First-principles data

## kesterite CZGS, under biaxial strain of +2% in the (100) plane
PET-OMAD-S+D3(BJ) (machine-learned potential) results
lowest optical phonon frequency at Γ (imaginary shown as negative): 75.76 cm-1

## MgPd5 in Cmmm, -1.2% biaxial strain in the (001) plane
EAM (force field) results
lowest optical phonon frequency at Γ (imaginary shown as negative): 102.2 cm-1

## BiAsTe in C2/m, #12, under 1 GPa
HSE06+D3(BJ) results
lowest optical phonon frequency at Γ (imaginary shown as negative): -58.58 cm-1

## NbV4Si4 in I4/m, #87
PET-OMat-S (machine-learned potential) results
lowest optical phonon frequency at Γ (imaginary shown as negative): -132.5 cm-1